Computed values

We ran r2SCAN+rVV10, calibrated on Rb2NaSbCl6 in I4/m and found that its ¹²¹Sb Mössbauer isomer shift is -10.97 mm/s.